DFT results

- BaY4Sb12 (Im-3): r²SCAN net magnetic moment μ 0.00 μ_B/atom
- rhombohedral BiFeO3 (R3c): GGA-PBE net magnetic moment μ 0.00 μ_B/atom [measured: BiFeO3 (perovskite): saturation moment per atom 0.01 μB (in a saturating field, 5 K, weak ferromagnetism of canted antiferromagnet, epitaxial film, SQUID magnetometry)]
- rhombohedral Pd2Np3As2Te (R-3m): GGA-PBE net magnetic moment μ 1.62 μ_B/atom
- CoMo(OH)6 (P1): r2SCAN+U+rVV10 net magnetic moment μ 0.21 μ_B/atom